Compound; Method; Energy from the start [eV]
Si: silicon with 3 N and 1 Si added, in charge state +1, structure 75ab04; PBEsol; -0.99